First-principles data

compound; symmetry; theory; remark; result
ordered Ta0.25Nb0.75P; Cm; PBEsol; -; "shear modulus (VRH average) 115.9 GPa; VRH-averaged elastic modulus E 293.1 GPa; VRH Poisson's ratio 0.264"
IrRh3Co4Al8; P4/mmm; MACE-MPA-0 (machine-learned potential); -; "shear modulus (VRH average) 108.5 GPa; VRH-averaged elastic modulus E 276.1 GPa; C11 318.0 GPa; C12 143.1 GPa; C13 146.3 GPa; C33 312.3 GPa"
In2Al4As3Sb3; Cm; PBEsol; -; "shear modulus (VRH average) 29.50 GPa; VRH-averaged elastic modulus E 75.42 GPa; VRH Poisson's ratio 0.278; hardness (Vickers, empirical estimate) 4.455 GPa"
La4Te2SeS; P2/m; PET-OMAD-S (machine-learned potential); -; "shear modulus (VRH average) 23.49 GPa; VRH-averaged elastic modulus E 62.69 GPa; VRH Poisson's ratio 0.334; aggregate compressional wave velocity VP 3.792 km s⁻¹; aggregate shear-wave velocity VS 1.891 km s⁻¹; Debye temperature from elastic constants 205.3 K"
Ga3BN2P2; P3m1; PET-OMat-S (machine-learned potential); -; "shear modulus (VRH average) 74.78 GPa; VRH-averaged elastic modulus E 185.6 GPa; C11 214.7 GPa; C12 57.65 GPa; C13 58.62 GPa; C33 307.0 GPa"
SrTaIr2Al; I-4m2; PET-OMat-S (machine-learned potential); -; "shear modulus (VRH average) 42.89 GPa; VRH-averaged elastic modulus E 115.7 GPa; C11 169.1 GPa; C12 98.87 GPa; C13 106.8 GPa; C33 185.3 GPa"
Co2PtSi2; P4/mbm; MACE-MPA-0 (machine-learned potential); -; "shear modulus (VRH average) 67.92 GPa; VRH-averaged elastic modulus E 185.7 GPa; C11 326.2 GPa; C12 216.0 GPa; C13 167.3 GPa; C33 349.6 GPa"
InAlBP3; Cm; r2SCAN; -; "shear modulus (VRH average) 59.63 GPa; VRH-averaged elastic modulus E 148.3 GPa; VRH Poisson's ratio 0.243; aggregate compressional wave velocity VP 6.941 km s⁻¹; aggregate shear-wave velocity VS 4.042 km s⁻¹; Debye temperature from elastic constants 503.7 K"
La6Pt4NiAuIn6; P-62m; PET-OMat-S (machine-learned potential); -; "shear modulus (VRH average) 32.57 GPa; VRH-averaged elastic modulus E 85.77 GPa; C11 116.0 GPa; C12 46.24 GPa; C13 67.12 GPa; C33 112.3 GPa"
Ga6PSb4As; C2; PET-OMat-S (machine-learned potential); -; "shear modulus (VRH average) 31.86 GPa; VRH-averaged elastic modulus E 78.82 GPa; highest zone-center phonon frequency of the computed cell 322.4 cm-1; energy of mixing ΔE_mix (reference states: Ga6PAs5 and Ga6PSb5, both in space group C2) 7.029 meV/atom; VRH Poisson's ratio 0.237; hardness (Vickers, empirical estimate) 4.812 GPa"
Zr5Te2S2; C2/m; PET-OMat-S (machine-learned potential); -; "shear modulus (VRH average) 39.15 GPa; VRH-averaged elastic modulus E 98.81 GPa; highest zone-center phonon frequency of the computed cell 301.0 cm-1; energy of mixing ΔE_mix (reference states: Zr5Te4 and Zr5S4, both in space group I4/m) -5.892 meV/atom; VRH Poisson's ratio 0.262; aggregate compressional wave velocity VP 4.381 km s⁻¹"
ordered Zn0.5Cd0.5As2; F222; PBEsol; -; "shear modulus (VRH average) 24.47 GPa; VRH-averaged elastic modulus E 63.09 GPa; VRH Poisson's ratio 0.289; aggregate compressional wave velocity VP 3.765 km s⁻¹; aggregate shear-wave velocity VS 2.050 km s⁻¹; Debye temperature from elastic constants 240.5 K"
ScHfIr2; Immm; MACE-MPA-0 (machine-learned potential); doubtful: it relaxed to a cell whose proportions differ from the given one's by over 8%; "shear modulus (VRH average) 30.14 GPa; VRH-averaged elastic modulus E 85.42 GPa; C11 178.8 GPa; C12 167.6 GPa; C44 75.89 GPa; VRH Poisson's ratio 0.417"
Ag4Al5; P-1; PET-MAD-S 1.6 (machine-learned potential); -; "shear modulus (VRH average) 27.10 GPa; VRH-averaged elastic modulus E 74.25 GPa; VRH Poisson's ratio 0.370; aggregate compressional wave velocity VP 4.530 km s⁻¹; aggregate shear-wave velocity VS 2.060 km s⁻¹; Debye temperature from elastic constants 272.3 K"
La6GeTe3S2; C2/m; SevenNet-l3i5 (machine-learned potential); -; "shear modulus (VRH average) 23.08 GPa; VRH-averaged elastic modulus E 60.46 GPa; VRH Poisson's ratio 0.310; aggregate compressional wave velocity VP 3.713 km s⁻¹; aggregate shear-wave velocity VS 1.950 km s⁻¹; Debye temperature from elastic constants 207.0 K"
CaMg2Rh; Pnma; PET-MAD-S 1.6 (machine-learned potential); -; "shear modulus (VRH average) 25.82 GPa; VRH-averaged elastic modulus E 66.74 GPa; VRH Poisson's ratio 0.292; aggregate compressional wave velocity VP 4.897 km s⁻¹; aggregate shear-wave velocity VS 2.652 km s⁻¹; Debye temperature from elastic constants 316.0 K"
FrRbK2Br4; P2/m; r2SCAN; -; "shear modulus (VRH average) 6.95 GPa; VRH-averaged elastic modulus E 17.90 GPa; VRH Poisson's ratio 0.288; aggregate compressional wave velocity VP 2.564 km s⁻¹; aggregate shear-wave velocity VS 1.398 km s⁻¹; Debye temperature from elastic constants 134.4 K"
Ti3SnC; P4/mbm; PET-MAD-S 1.6 (machine-learned potential); doubtful; "shear modulus (VRH average) 55.53 GPa; VRH-averaged elastic modulus E 147.3 GPa; C11 233.3 GPa; C12 95.24 GPa; C13 95.91 GPa; C33 232.2 GPa"
Mg6STeSe4; C2/m; HSE06; -; "shear modulus (VRH average) 43.67 GPa; VRH-averaged elastic modulus E 107.1 GPa; energy of mixing ΔE_mix (reference states: Mg6SSe5 and Mg6STe5, both in space group C2/m) 16.70 meV/atom; VRH Poisson's ratio 0.226; aggregate compressional wave velocity VP 5.459 km s⁻¹; aggregate shear-wave velocity VS 3.248 km s⁻¹"
Mg2SeTe; P4/mmm; PBEsol; -; "shear modulus (VRH average) 37.11 GPa; VRH-averaged elastic modulus E 91.18 GPa; C11 105.4 GPa; C12 33.55 GPa; C13 28.47 GPa"
WPt6Cu5; Cmmm; SevenNet-l3i5 (machine-learned potential); -; "shear modulus (VRH average) 58.70 GPa; VRH-averaged elastic modulus E 159.8 GPa; VRH Poisson's ratio 0.361; aggregate compressional wave velocity VP 4.073 km s⁻¹; aggregate shear-wave velocity VS 1.900 km s⁻¹; Debye temperature from elastic constants 262.9 K"
K4CdP2; R-3m; PBEsol; -; "shear modulus (VRH average) 8.73 GPa; VRH-averaged elastic modulus E 22.49 GPa; C11 31.47 GPa; C12 10.58 GPa; C13 8.37 GPa; C33 42.70 GPa"
Cs2CdSbH; P2_1/m; r2SCAN; -; "shear modulus (VRH average) 6.55 GPa; VRH-averaged elastic modulus E 16.91 GPa; VRH Poisson's ratio 0.290; aggregate compressional wave velocity VP 2.280 km s⁻¹; aggregate shear-wave velocity VS 1.239 km s⁻¹; Debye temperature from elastic constants 121.4 K"
Ag2MnSbSe4; Pmn2_1; MACE-MPA-0 (machine-learned potential); -; "shear modulus (VRH average) 5.42 GPa; VRH-averaged elastic modulus E 15.56 GPa; VRH Poisson's ratio 0.435"